crystal	symmetry	system	functional	remark	result
hydroxylated (0001) surface of α-Al2O3 with a bridging OH density of 15.3 nm⁻²	-	F atom (bonded to Ta; accepting an H bond from O; one of 5 alike) of intact adsorbed TaF5, coverage 0.73 per nm²	PBEsol ΔSCF on r2SCAN+rVV10 geometries	not checked against measurements; a bond of the surface opens	shift in fluorine 1s binding energy from that of fluorine bonded to tantalum at a distance of 1.84 Å in TaF5 vapour -3.25 eV
bare RuAl (110) substrate	-	F atom (bonded to Al and Ru of the surface) of reacted CF (split into C (on Al and Ru) and F (on Al and Ru)), coverage 1.00 per nm²	RPBE ΔSCF on r2SCAN+rVV10 geometries	not checked against measurements; other products may be lower	F 1s core-electron binding energy shift (ΔCEBE) relative to F bound to H in an isolated HF molecule once the adsorbate-free substrate's work function is added -5.57 eV
bare NiSi(010), in the setting Pnma, whose b is the shortest axis	-	F atom (in C2F3O; bonded to C; one of 3 alike) of reacted CF3COOH (split into OH (on Si) and C2F3O (on Ni and Si)), coverage 0.89 per nm²	RPBE ΔSCF on r2SCAN+rVV10 geometries	not checked against measurements; the thin slab distorts; the surface is metastable, as it has a lower form; other products may be lower	F 1s core-electron binding energy shift (ΔCEBE) relative to F bound to C in an isolated CF3COOH molecule once the adsorbate-free substrate's work function is added -3.12 eV
α-cristobalite SiO2 (101) with silanol number αOH = 4.9 nm⁻² (single silanols)	-	F atom (in a molecule with no bond to the surface; bonded to H; accepting 2 H bonds from O, donating an H bond to O) of intact adsorbed HF, coverage 0.61 per nm²	HSE06 ΔSCF on r2SCAN+rVV10 geometries	not checked against measurements	F 1s binding energy shift relative to F bonded to H in gas-phase HF -1.83 eV
monoclinic HfO2	P21/c	Si on Hf's site next to interstitial F, charge -1, atom: F with 1 Si at 1.54 Å, part of the defect	HSE06 ΔSCF on r2SCAN geometries	such values missed their lab check, which had only other elements	ΔEB(F 1s) relative to F_O (q = +1) -0.87 eV
amorphous Si3N4 with 4.3 NH2 and 4.3 NH per nm²	-	F atom (in C5HF6O2, which has no bond to the surface; bonded to C; one of 6 alike) of reacted hexafluoroacetylacetone (enol) (split into C5HF6O2 (with no bond to the surface) and H (on N)), coverage 0.86 per nm²	PBEsol ΔSCF on r2SCAN+rVV10 geometries	not checked against measurements; one small patch, and a learned potential made the glass; the surface is metastable, as it has a lower form; other products may be lower	F 1s CLS w.r.t. the C-bound F site of gas-phase H(hfac) (heavy-neighbour distance 1.35 Å) -2.29 eV
clean C54 TiSi2(001) surface	-	F atom (bonded to Ti of the surface) of adsorbed atomic F, coverage 0.64 per nm²	r2SCAN ΔSCF on r2SCAN+rVV10 geometries	not checked against measurements; the thin slab distorts; the surface is metastable, as it has a lower form	F 1s core-electron binding energy shift (ΔCEBE) relative to F bound to H in an isolated HF molecule once the adsorbate-free substrate's work function is added -6.76 eV; F 1s BE shift, initial-state part (adsorbate-free surface WF added, reference: F bonded to H in gas-phase HF) -1.46 eV; core-hole screening part of the F 1s CLS relative to F bonded to H in an isolated HF molecule, with the pre-adsorption surface work function added to the binding energy -5.30 eV
bare W(110)	-	F atom (in F5W; bonded to W) of the adsorbed product of the step WF6 → WF5* + F*, coverage 0.88 per nm²	r2SCAN ΔSCF on r2SCAN+rVV10 geometries	not checked against measurements; the product may have lower forms	F 1s core-electron binding energy shift (ΔCEBE) relative to F bound to W in an isolated WF6 molecule once the adsorbate-free substrate's work function is added -5.45 eV; F 1s BE shift, initial-state part (adsorbate-free surface WF added, reference: F bonded to W in gas-phase WF6) -3.02 eV; core-hole screening part of the F 1s CLS relative to F bonded to W in an isolated WF6 molecule, with the pre-adsorption surface work function added to the binding energy -2.43 eV
wurtzite GaN	P63mc	As on N's site next to F on N's site, charge +2, atom: F with 4 Ga at 2.14 to 2.28 Å, part of the defect	PBEsol ΔSCF on r2SCAN geometries	such values missed their lab check, which had only other elements	ΔEB(F 1s) relative to F_N (q = +2) -0.15 eV
Si(100)-(2×1), with one OH and one H on each dimer, and every OH on the same side of the row	-	F atom (in C4F5; bonded to C; F-C 1.32 Å; one of 4 alike) of reacted hexafluorobutadiene (split into C4F5 (on Si) and F (on Si)), coverage 0.85 per nm²	PBEsol ΔSCF on r2SCAN+rVV10 geometries	not checked against measurements; other products may be lower	shift in fluorine 1s binding energy from that of fluorine bonded to carbon at a distance of 1.31 Å in C4F6 vapour -1.85 eV
amorphous InGaZnO4 with 6.9 OH per nm²	-	F atom (bonded to W, and to In of the surface; one of 2 alike) of intact adsorbed WF6, coverage 0.86 per nm²	HSE06 ΔSCF on r2SCAN+rVV10 geometries	not checked against measurements; one small patch, and a learned potential made the glass; the surface is metastable, as it has a lower form; a bond of the surface opens	F 1s binding energy shift relative to F bonded to W in gas-phase WF6 -3.63 eV
bare TiN (100) substrate	-	F atom (bonded to Si, and to Ti of the surface; one of 4 alike) of intact adsorbed SiF4, coverage 0.86 per nm²	PBEsol ΔSCF on r2SCAN+rVV10 geometries	not checked against measurements	F 1s core-electron binding energy shift (ΔCEBE) relative to F bound to Si in an isolated SiF4 molecule once the adsorbate-free substrate's work function is added -4.71 eV
clean m-ZrO2(-111)	-	F atom (bonded to 2 Zr of the surface) of reacted XeF2 (split into Xe (on Zr) and 2 × F (on Zr)), coverage 0.75 per nm²	HSE06 ΔSCF on r2SCAN+rVV10 geometries	not checked against measurements; other products may be lower	F 1s binding energy shift relative to F bonded to Xe in gas-phase XeF2 -1.37 eV
uncovered (111) face of copper	-	F atom (bonded to Hf; one of 2 alike) of intact adsorbed HfF4, coverage 1.14 per nm²	r2SCAN ΔSCF on r2SCAN+rVV10 geometries	not checked against measurements	F 1s core-electron binding energy shift (ΔCEBE) relative to F bound to Hf in an isolated HfF4 molecule once the adsorbate-free substrate's work function is added -3.03 eV; F 1s BE shift, initial-state part (adsorbate-free surface WF added, reference: F bonded to Hf in gas-phase HfF4) -0.79 eV; core-hole screening part of the F 1s CLS relative to F bonded to Hf in an isolated HfF4 molecule, with the pre-adsorption surface work function added to the binding energy -2.24 eV
sinoite (disilicon dinitride oxide)	-	phosphorus–fluorine complex (P_Si–F_O), charge -2, atom: F with 1 Si at 1.59 Å, part of the defect	HSE06 ΔSCF on r2SCAN geometries	such values missed their lab check, which had only other elements	ΔEB(F 1s) relative to F_O (q = +1) -4.26 eV
uncovered (110) face of molybdenum	-	F atom (bonded to Mo; one of 2 alike) of intact adsorbed MoF6, coverage 0.89 per nm²	r2SCAN ΔSCF on r2SCAN+rVV10 geometries	not checked against measurements; at best metastable, as a reacted form is lower; a charge-transfer final state, so the main line may lie higher	F 1s core-electron binding energy shift (ΔCEBE) relative to F bound to Mo in an isolated MoF6 molecule once the adsorbate-free substrate's work function is added -4.63 eV; core-hole screening part of the F 1s CLS relative to F bonded to Mo in an isolated MoF6 molecule, with the pre-adsorption surface work function added to the binding energy -2.36 eV